Calculated properties

With revPBE, we obtain for a (0 0 1) slab of stishovite (O2Si) (8.1 Å film) a conduction band minimum below the vacuum level of 4.17 eV. As measured, O2Si (amorphous) has an electron affinity of 0.9 eV (300 K, approximate).
Calculations on a wurtzite GaSb(10-10) slab [P63mc] (3.8 Å film) with PET-OMat-S+D3(BJ) (machine-learned potential) yield a surface energy γ of 0.54 J m⁻².
With r²SCAN+D3(BJ), we obtain for Hg substituting for Ga (site 2 of 4) in Ga4TeSe3 [P3m1] (1 in 16) (remark: doubtful: the moment doesn't fit the electron count, so bands are partly filled on this k-mesh) a total spin magnetic moment of the cell of 0.556 Bohr magnetons and a largest on-site spin moment of 0.090 Bohr magnetons.
With SevenNet-0+D3(BJ) (machine-learned potential), we obtain for a neutral Cd vacancy defect (Vac_Cd) in CdSe2Zn [Pmc21] (32-atom cell, from the pure elements) a ΔE_f of 2.22 eV.